First-principles data

Crystal; Space group; Case; Theory; Result
ZnIn5; R32; (0001)-plane biaxial strain: +1%, cell clamped out of plane; PBEsol; "density of states within about 0.2 eV of the Fermi energy 0.457 states/eV per atom; half-trace of the in-plane stress tensor (compression negative) 0.976 GPa"
Mn2GaAl2Ge; P4mm; +1.6% biaxial strain in the (001) plane; LDA; "density of states within about 0.2 eV of the Fermi energy 0.426 states/eV per atom; spin polarization near the Fermi level -12.68 %; maximum atom-resolved spin moment 2.251 μB"
YCd2; P6/mmm; +4.5% biaxial strain in the (11-20) plane; PW91; "density of states within about 0.2 eV of the Fermi energy 0.815 states/eV per atom; Fermi velocity averaged over the Fermi surface 4.797 10⁵ m/s"
TiHfCN; P4/mmm; (001) plane strained biaxially by +1%; PBEsol; "density of states within about 0.2 eV of the Fermi energy 0.313 states/eV per atom; Fermi velocity averaged over the Fermi surface 6.399 10⁵ m/s"
Sn2Cd2Se3Te; Pmmm; (001) plane strained biaxially by +0.75%; PBE; "density of states within about 0.2 eV of the Fermi energy 0.189 states/eV per atom; strain-induced change in total energy 0.728 meV atom⁻¹; half-trace of the in-plane stress tensor (compression negative) 0.626 GPa"
RuWO5; Amm2; -; PBE; density of states within about 0.2 eV of the Fermi energy 0.255 states/eV per atom
BePbAs2; R3m; -; PBEsol+D3(BJ); density of states within about 0.2 eV of the Fermi energy 0.132 states/eV per atom
RuCoSi4; P4/mmm; at p = 4 GPa; r²SCAN; density of states within about 0.2 eV of the Fermi energy 0.345 states/eV per atom